ZrAu (Pmma) / r²SCAN / electron-phonon mass enhancement parameter λ: 0.826 / electronic mean free path ℓ at 300 K: 2.596 nm
Nb2Ti2CN2 (Imm2), on the lattice of Nb2Mo2CN2 / r²SCAN / electron-phonon mass enhancement parameter λ: 0.638 / electronic mean free path ℓ at 300 K: 3.170 nm
B27 titanium monosilicide / r²SCAN / electron-phonon mass enhancement parameter λ: 0.120 / electronic mean free path ℓ at 300 K: 15.67 nm
YAuAl2 (Cmcm) / r²SCAN / electron-phonon mass enhancement parameter λ: 0.234 / electronic mean free path ℓ at 300 K: 13.22 nm
TaGeSi (C2/c) / GGA-PBEsol / electron-phonon mass enhancement parameter λ: 0.474 / electronic mean free path ℓ at 300 K: 6.373 nm
Zn2AuTi (F-43m), on the lattice of TiPdZn2 / r²SCAN / electron-phonon mass enhancement parameter λ: 0.499 / electronic mean free path ℓ at 300 K: 3.955 nm
PdNi3Si4 (Amm2), +2% biaxial strain in the (100) plane, other dimensions held / r²SCAN / electron-phonon mass enhancement parameter λ: 0.306 / electronic mean free path ℓ at 300 K: 10.55 nm
V2CGe (P63/mmc), +2.25% shear strain between [1-100] and [11-20] / GGA-PBEsol / electron-phonon mass enhancement parameter λ: 0.433 / electronic mean free path ℓ at 300 K: 4.979 nm
Zr2C (Fd-3m), on the lattice of Ti2C / r²SCAN / electron-phonon mass enhancement parameter λ: 0.356 / electronic mean free path ℓ at 300 K: 6.301 nm
ordered Mg0.5Zn0.5 (Cmmm) / r²SCAN / electron-phonon mass enhancement parameter λ: 0.462 / electronic mean free path ℓ at 300 K: 13.23 nm
RuV2Ti (F-43m) / r²SCAN / electron-phonon mass enhancement parameter λ: 0.522 / electronic mean free path ℓ at 300 K: 4.278 nm
W2NbVC2 (Pm) / r²SCAN / electron-phonon mass enhancement parameter λ: 0.365 / electronic mean free path ℓ at 300 K: 7.822 nm